Simulation summary

* Ti4ZnGe7 (I-4m2): r2SCAN absorptive part of the interband relative permittivity at 3 eV 22, absorptive part of the interband relative permittivity at 5 eV 14
* Sn5Te6 (C2/m): r²SCAN+rVV10 absorptive part of the interband relative permittivity at 0.5 eV 60, absorptive part of the interband relative permittivity at 0.75 eV 17, absorptive part of the interband relative permittivity at 1 eV 6.8, absorptive part of the interband relative permittivity at 1.25 eV 8.9, absorptive part of the interband relative permittivity at 1.5 eV 36, absorptive part of the interband relative permittivity at 2 eV 36